DFT results

## cadmium-doped tetragonal Hf0.5Zr0.5O2 (space group P42/nmc) with Cd on 9.38% of its cation sites and compensating vacancies on 4.69% of its O sites, fully relaxed, single Zr15Hf14Cd3O61 SQS
PBEsol results
remark: not checked against measurements; the tetragonal cell is distorted, and is tetragonal only on average; the cell is held, and may deform if free
one third of the trace of the optical dielectric tensor: 5.28

## OH-terminated amorphous Al2O3 (7.2 OH nm⁻²), reaction [C4H9O3P]H* + Ru(EtCp)2 → [C4H9O3P]Ru(EtCp)* + EtCpH (Ru(EtCp)2 = bis(ethylcyclopentadienyl)ruthenium) at a full inhibitor layer of butylphosphonic acid (bound by BuPO3H2 + OH* → PC4H10O3* + H2O; 5.4 per nm²), A = 1.11 nm², P = 10 Pa
transition-state theory on rev-vdW-DF2//r²SCAN+rVV10 results
remark: not checked against measurements; an unconfirmed saddle; one patch of a glass that a learned potential made; the reference layer relaxed to a lower form; the slab has a lower form; with estimated vibrations
Arrhenius activation energy of the reaction from the adsorbed state at 250 °C: 3.49 eV
log10(k/s⁻¹) from the adsorbed state at 250 °C: -21.7
decadic logarithm of the reverse reaction rate constant, k in s⁻¹, at 250 °C: 7.6
log10 of the reaction probability per surface collision at 250 °C: -34.6

## WRh3 in P63/mmc, r2SCAN-relaxed structure
r²SCAN with spin–orbit coupling + Boltzmann transport with a constant mean free path results
remark: not checked against measurements
transverse orbital magnetoresistance Δρ/ρ at Bλ = 100 T nm (averaged over three axes): 1.2 %
transverse orbital magnetoresistance Δρ/ρ at Bλ = 1000 T nm (averaged over three axes): 36 %
ordinary (orbital) longitudinal magnetoresistance averaged over three axes at a field–mean-free-path product of 100 T nm: 0.30 %
ordinary (orbital) longitudinal magnetoresistance averaged over three axes at a field–mean-free-path product of 1000 T nm: 7.1 %

## a free-standing (11-20) film of 10 cation layers cut from wurtzite (P63mc) AlN, with 1 H2O taken up on each face per 27 Å² cell
r²SCAN+rVV10 results
remark: not checked against measurements; sensitive to the arrangement of H; the k-mesh can miss a band edge
energy from the valence band maximum to the vacuum level (average of both surfaces): 5.38 eV
electron affinity E_vac − EC (avg. of both sides): 2.57 eV
theoretical band gap (counting any surface states): 2.80 eV

## the reaction BBB* → B2* + B* on Al-terminated θ-CuAl2(001)
r²SCAN+rVV10//rev-vdW-DF2 results
remark: not checked against measurements
ΔrE for separately adsorbed species: 0.29 eV

## cyclo[C(CH2CH3)(O)CHCHCHCH] adsorbed on Ru(10-15)
RPBE//rev-vdW-DF2 results
remark: the same calculation in rev-vdW-DF2 missed its lab check
energy of formation from CH4(g), H2O(g) and H2(g): 7.94 eV

## a-In–Ga–Zn–O with cation ratio In:Ga:Zn = 1:3:2, O atom (bonded to 1 In, 1 Ga and 1 Zn; 2.56 Å from the defect) at an O vacancy holding two H (charge 0; as two H on metals; the missing O was bonded to 1 In, 1 Ga and 2 Zn; nearest metals Zn at 1.7 Å, Ga at 1.9 Å, Zn at 2.3 Å, In at 2.4 Å and Zn at 3.5 Å)
LAK on r²SCAN geometries results
remark: such values missed their lab check; a learned potential made the glass
¹⁷O QCC (C_Q): 5.03 MHz

## underdense amorphous InGaZnO4 of density 5.53 g/cm³, H atom (neighbours Ga at 1.54 Å (which has 3 O); nearest O at 2.76 and 2.80 Å) at an O vacancy holding one H (charge 0; as H on metal; the missing O was bonded to 3 In and 1 Ga; nearest metals Ga at 1.9 Å, In at 2.6 Å, In at 2.6 Å, In at 3.2 Å and Ga at 3.2 Å)
HSE06 on r²SCAN geometries results
remark: not checked against measurements; a learned potential made the glass; this form is never the stable one in HSE06
isotropic hyperfine coupling a_iso(¹H): 20.8 MHz
smallest-magnitude eigenvalue of the ¹H hyperfine matrix: 18.8 MHz
¹H HFCC (intermediate-magnitude principal component): 19.2 MHz
largest-magnitude eigenvalue of the ¹H hyperfine matrix: 24.4 MHz

## cleavage of hydrogen from surface-bound CH2N, with HCN and H both staying adsorbed, on tetragonal WSi2(112) terminated by silicon
r²SCAN+rVV10//rev-vdW-DF2 results
remark: not checked against measurements; the surface itself rearranges
ΔrE for separately adsorbed species: 0.14 eV

## 3C-SiC, substitutional zinc on the silicon site, neutral defect with 2 unpaired electrons
PBEsol results
remark: rough, as its spin state depends on the k-points
minimum zinc–carbon separation r_min: 1.96 Å
Zn–C stretching force constant for the nearest C atom: 8.6 eV/Å²
2nd to 4th shortest Zn–C interatomic distance: 2.06 Å
bond-stretching force constant between zinc and each of its 2nd to 4th closest carbon atoms: 4.0 eV/Å²

## zinc-blende BN, substitutional hydrogen on the nitrogen site, charge state -2, H relaxed off-center, resembling an interstitial–vacancy pair
HSE06 results
remark: from a small supercell, whose images affect the defect strongly
d(H–B) for the 2nd closest B neighboring H or its starting site: 2.02 Å
k_stretch(H–B) for the 2nd nearest B neighbouring H or its starting site: 3.2 eV/Å²
d(H–B) for the 3rd–4th closest B atoms among the neighbours of H and of its original site: 2.69 Å
H–B stretching force constant for the 3rd to 4th nearest B among the neighbors of H and of its initial site: 0.1 eV/Å²
5th shortest H···B contact distance among B atoms adjacent to H or to its initial position: 3.15 Å
longitudinal spring constant between hydrogen and its 5th nearest boron atom among the neighbors of its relaxed and initial positions: -0.1 eV/Å²

## gaseous Cu(acac)2, name: bis(acetylacetonato)copper
binary-encounter-Bethe (BEB) theory on Hartree-Fock orbitals with an ωB97M-V threshold results
remark: not checked against measurements; Hartree-Fock's electronic state may differ from DFT's
electron collisional ionisation rate coefficient in a Maxwellian plasma with kT_e = 2 eV: 6.8e-16 m³/s
electron collisional ionisation rate coefficient in a Maxwellian plasma with kT_e = 3 eV: 4.9e-15 m³/s
electron collisional ionisation rate coefficient in a Maxwellian plasma with kT_e = 5 eV: 3.2e-14 m³/s
electron collisional ionisation rate coefficient in a Maxwellian plasma with kT_e = 10 eV: 1.8e-13 m³/s

## gas-phase reaction HfCl4 + Si(NH2)(OSiH3)3 → Hf(NHSi(OSiH3)3)Cl3 + HCl, second reactant: a molecular model of an amino group on oxide; surface modeled: silicon oxynitride
collision-limit rate theory on PBE0-D3(BJ)//ωB97X-D3(BJ) results
remark: not checked against measurements; no saddle was found, and the real rate may be far lower; the pair has a much lower bound form, so the molecule may stay on the site instead; the new group bends back onto the metal, which a surface may not allow; a second search found a slower path, over a saddle
log10 rate constant (upper bound, cm3 molecule-1 s-1, 100 °C, high-P limit): -16.1
log10 rate constant (upper bound, cm3 molecule-1 s-1, 200 °C, high-P limit): -15.3
log10 rate constant (upper bound, cm3 molecule-1 s-1, 300 °C, high-P limit): -14.7
log10 rate constant (upper bound, cm3 molecule-1 s-1, 400 °C, high-P limit): -14.3

## LaIrSi3 in I4mm, r2SCAN structure
r²SCAN with spin–orbit coupling results
ballistic-limit conductance per cross-sectional area, current crossing the (001) plane: 0.362 ×10¹⁵ S/m²
ballistic-limit conductance per cross-sectional area, current crossing the (100) plane: 0.348 ×10¹⁵ S/m²
ballistic-limit conductance per cross-sectional area, current crossing the (110) plane: 0.358 ×10¹⁵ S/m²
ballistic-limit conductance per cross-sectional area, current crossing the (101) plane: 0.366 ×10¹⁵ S/m²
ballistic-limit conductance per cross-sectional area, current crossing the (111) plane: 0.358 ×10¹⁵ S/m²

## a-InGaO (In:Ga = 3:1), Ga atom (neighbours O at 1.86, 1.92, 1.94, 1.98 and 2.04 Å; nearest metal In at 3.07 Å; 2.44 Å from the defect) at interstitial H (charge +1; as a hydroxyl; nearest metals Ga at 2.4 Å, In at 2.5 Å, Ga at 2.5 Å, In at 2.5 Å and In at 2.6 Å)
HSE06 ΔSCF on r²SCAN geometries results
remark: not checked against measurements; a learned potential made the glass; the structure isn't a minimum in HSE06; without the cell's charged background, about 0.2 eV higher per unit of positive charge
Ga 2p core-level shift (CLS) from the mean Ga binding energy in the pristine film: 0.44 eV

## a-In–Ga–Zn–O with cation ratio In:Ga:Zn = 1:3:6, O atom (bonded to 1 In and 3 Zn; 3.52 Å from the defect) at an O vacancy (charge +2; the missing O was bonded to 1 In and 2 Zn; nearest metals In at 2.3 Å, Zn at 2.6 Å, Zn at 2.9 Å, Zn at 2.9 Å and Zn at 3.1 Å)
r2SCAN results
remark: such values missed their lab check; a learned potential made the glass; the sign means little, as η is near 1
¹⁷O QCC (C_Q): -1.75 MHz
EFG tensor asymmetry: 0.94